Computed values

HSE run on baddeleyite-type HfO2, sulfur-on-oxygen substitution paired with an yttrium-on-hafnium substitution, charge 0, spin 1/2, on the O site with 3 Hf at a mean 2.08 Å, about C1 symmetry, nucleus: Hf with 7 O at 2.06 to 2.27 Å and 1 S at 2.76 Å, 2.76 Å from the atom with the most spin (remark: this charge is never the stable one) finished: Voronoi spin population of the atom = -0.007 electrons, d-projected spin magnetization within the atom's PAW sphere = -0.006 electrons
HSE run on 4H-SiC, molybdenum in an interstitial position, 4H polytype, charge +1, spin 1/2, about C3v symmetry, nucleus: Si with 4 C at 1.88 to 1.89 Å, 3.67 Å from the atom with the most spin, mean of 3 alike finished: Voronoi spin population of the atom = 0.005 electrons, spin-up minus spin-down s occupation in the atom's PAW sphere = 0.001 electrons, p-orbital spin population in the atom's PAW sphere = 0.003 electrons
r²SCAN on HSE06 geometries run on diamond cubic Si in Fd-3m, Au on Si's site next to interstitial Mn, charge 0, spin 2, about Cs symmetry, nucleus: Au with 4 Si at 2.33 to 2.47 Å and 1 Mn at 2.54 Å, part of the defect, 2.54 Å from the atom with the most spin (remark: sensitive to the k-mesh) finished: Voronoi spin population of the atom = -0.085 electrons
HSE run on hexagonal La2O3 in P-3m1, Co on La's site, charge +3, spin 5/2, about Cs symmetry, nucleus: La with 7 O at 2.34 to 2.72 Å, 3.99 Å from the atom with the most spin, mean of 2 alike (remark: a lower, rearranged state exists) finished: Voronoi spin population of the atom = 0.004 electrons, p-orbital spin population in the atom's PAW sphere = 0.002 electrons, d-projected spin magnetization within the atom's PAW sphere = 0.001 electrons
DD-PBE0 on HSE06 geometries run on baddeleyite (ZrO2), lanthanum-on-zirconium substitution paired with a niobium-on-zirconium substitution, charge +1, spin 1/2, about C1 symmetry, nucleus: Nb with 7 O at 1.87 to 2.30 Å, part of the defect, 4.65 Å from the atom with the most spin (remark: a lower, rearranged state exists) finished: Voronoi spin population of the atom = 0.000 electrons